Formula	Symmetry	Case	Theory	Remark	Result
Al2Ge2O7	#15	-	mBJ	doubtful	directionally averaged hole effective mass (harmonic mean) 6.872 mₑ
Ga2InTeSe2	-	atomically thin sheet, uniaxial ΔL/L0 = +2% along the in-plane direction orthogonal to a shortest lattice vector	PBEsol	-	directionally averaged hole effective mass (harmonic mean) 0.222 mₑ; elastic strain energy 2.157 meV per atom; uniaxial stress (tension positive) 1.100 N/m
VIn3O4	#44	-	PBEsol	-	directionally averaged hole effective mass (harmonic mean) 0.373 mₑ
SnC	P63mc	+1.6% uniaxial strain along [11-20], other dimensions held	optB88-vdW	-	directionally averaged hole effective mass (harmonic mean) 0.236 mₑ; elastic strain energy 3.097 meV per atom; stress along the uniaxial loading direction (positive for tension) 3.656 GPa
BaGe3O4	#190	+2.4% (10-10) biaxial strain	r²SCAN	-	directionally averaged hole effective mass (harmonic mean) 0.886 mₑ; elastic strain energy 5.912 meV per atom; ⟨σ∥⟩ (tension positive) 2.400 GPa
Zn2Mg4Ba3Sb6	#157	-2.4% uniaxial deformation along [11-20]	PBEsol	-	directionally averaged hole effective mass (harmonic mean) 0.182 mₑ; elastic strain energy 3.421 meV per atom; stress along the uniaxial loading direction (positive for tension) -1.470 GPa
InGa3Se4	R3m	on the lattice of InGa3S4	rev-vdW-DF2	-	directionally averaged hole effective mass (harmonic mean) 0.301 mₑ
P4Se2S3	#15	-	r2SCAN+D3(BJ)	-	directionally averaged hole effective mass (harmonic mean) 0.748 mₑ; median optical transition energy E_med 4.345 eV
rhombohedral copper scandium oxide	-	-	PBEsol	doubtful	directionally averaged hole effective mass (harmonic mean) 0.900 mₑ
C18H4F4N4S4	#2	at a pressure of 3 GPa	r2SCAN+rVV10	-	directionally averaged hole effective mass (harmonic mean) 1.259 mₑ
Ba5Se4Te	#87	-	PBEsol	-	directionally averaged hole effective mass (harmonic mean) 0.423 mₑ
indium selenide iodide	#156	-	optB88-vdW	-	directionally averaged hole effective mass (harmonic mean) 0.697 mₑ